First-principles data

* SnSTe in P3m1, trigonal: RPBE+D3 DOS near EF (about ±0.4 eV) 0.369 states/eV per atom
* D019 Fe3Sn in P63/mmc, Zn substituting for Sn, 16.7% Zn: PBE DOS near EF (about ±0.4 eV) 0.686 states/eV per atom, degree of spin polarisation around EF -27.68 %, M_tot per cell 42.17 μB, maximum local spin moment 2.421 μB